[G0W0@ωB97X-D3(BJ)//ωB97X-D3(BJ)] gaseous ZnMe(nBu), name: butyl(methyl)zinc: binding energy of occupied level 1 (counted from the highest, with levels of like energy grouped) = 9.0 eV
[G0W0@ωB97X-D3(BJ)//ωB97X-D3(BJ)] gaseous Sc(OMe)3, name: trimethoxoscandium (remark: not checked against measurements): binding energy of occupied level 1 (counted from the highest, with levels of like energy grouped) = 9.7 eV, binding energy of occupied level 2 (counted from the highest, with levels of like energy grouped) = 10.1 eV, binding energy of occupied level 3 (counted from the highest, with levels of like energy grouped) = 10.4 eV, binding energy of occupied level 4 (counted from the highest, with levels of like energy grouped) = 14.6 eV, binding energy of occupied level 5 (counted from the highest, with levels of like energy grouped) = 15.0 eV, binding energy of occupied level 6 (counted from the highest, with levels of like energy grouped) = 15.0 eV
[G0W0@ωB97X-D3(BJ)//ωB97X-D3(BJ)] gaseous SnO(OH), name: hydroxooxotin (remark: not checked against measurements): binding energy of occupied level 1 (counted from the highest, with levels of like energy grouped) = 10.3 eV, binding energy of occupied level 2 (counted from the highest, with levels of like energy grouped) = 10.5 eV, binding energy of occupied level 3 (counted from the highest, with levels of like energy grouped) = 11.1 eV, binding energy of occupied level 4 (counted from the highest, with levels of like energy grouped) = 11.7 eV, binding energy of occupied level 5 (counted from the highest, with levels of like energy grouped) = 12.0 eV, binding energy of occupied level 6 (counted from the highest, with levels of like energy grouped) = 12.1 eV
[G0W0@ωB97X-D3(BJ)//ωB97X-D3(BJ)] gaseous Co(CO)(NO)(PMe3), name: carbonyl(nitrosyl)(trimethylphosphine)cobalt (remark: not checked against measurements; spin-contaminated): binding energy of occupied level 1 (counted from the highest, with levels of like energy grouped) = 7.1 eV, binding energy of occupied level 2 (counted from the highest, with levels of like energy grouped) = 7.3 eV, binding energy of occupied level 3 (counted from the highest, with levels of like energy grouped) = 7.4 eV, binding energy of occupied level 4 (counted from the highest, with levels of like energy grouped) = 7.7 eV, binding energy of occupied level 5 (counted from the highest, with levels of like energy grouped) = 7.8 eV, binding energy of occupied level 6 (counted from the highest, with levels of like energy grouped) = 7.9 eV
[G0W0@ωB97X-D3(BJ)//ωB97X-D3(BJ)] gaseous Sn(iPr)(NMe2)2, name: bis(dimethylamido)(isopropyl)tin (remark: not checked against measurements): binding energy of occupied level 1 (counted from the highest, with levels of like energy grouped) = 6.9 eV, binding energy of occupied level 2 (counted from the highest, with levels of like energy grouped) = 7.6 eV, binding energy of occupied level 3 (counted from the highest, with levels of like energy grouped) = 8.1 eV, binding energy of occupied level 4 (counted from the highest, with levels of like energy grouped) = 8.3 eV, binding energy of occupied level 5 (counted from the highest, with levels of like energy grouped) = 9.0 eV, binding energy of occupied level 6 (counted from the highest, with levels of like energy grouped) = 9.4 eV
[G0W0@ωB97X-D3(BJ)//ωB97X-D3(BJ)] gaseous SiCl3(OAc), name: (acetato)trichlorosilane: binding energy of occupied level 1 (counted from the highest, with levels of like energy grouped) = 11.3 eV, binding energy of occupied level 2 (counted from the highest, with levels of like energy grouped) = 12.0 eV, binding energy of occupied level 3 (counted from the highest, with levels of like energy grouped) = 12.2 eV, binding energy of occupied level 4 (counted from the highest, with levels of like energy grouped) = 12.3 eV, binding energy of occupied level 5 (counted from the highest, with levels of like energy grouped) = 12.8 eV, binding energy of occupied level 6 (counted from the highest, with levels of like energy grouped) = 13.0 eV
[G0W0@ωB97X-D3(BJ)//ωB97X-D3(BJ)] gaseous V(OH), name: hydroxovanadium (remark: not checked against measurements): binding energy of occupied level 1 (counted from the highest, with levels of like energy grouped) = 6.9 eV, binding energy of occupied level 2 (counted from the highest, with levels of like energy grouped) = 7.9 eV, binding energy of occupied level 3 (counted from the highest, with levels of like energy grouped) = 8.2 eV, binding energy of occupied level 4 (counted from the highest, with levels of like energy grouped) = 11.1 eV, binding energy of occupied level 5 (counted from the highest, with levels of like energy grouped) = 11.5 eV, binding energy of occupied level 6 (counted from the highest, with levels of like energy grouped) = 15.6 eV
[G0W0@ωB97X-D3(BJ)//ωB97X-D3(BJ)] gaseous AlH2(NMe3), name: dihydrido(trimethylamine)aluminium (remark: not checked against measurements): binding energy of occupied level 1 (counted from the highest, with levels of like energy grouped) = 6.4 eV, binding energy of occupied level 2 (counted from the highest, with levels of like energy grouped) = 9.9 eV, binding energy of occupied level 3 (counted from the highest, with levels of like energy grouped) = 10.1 eV, binding energy of occupied level 4 (counted from the highest, with levels of like energy grouped) = 10.9 eV, binding energy of occupied level 5 (counted from the highest, with levels of like energy grouped) = 11.1 eV, binding energy of occupied level 6 (counted from the highest, with levels of like energy grouped) = 12.8 eV